Within r2SCAN, BaMg4AuZn2 (R-3m) is found to have a real part ε_1 of the complex permittivity for 633 nm light of -11 and an imaginary part of the dielectric function at 633 nm of 25.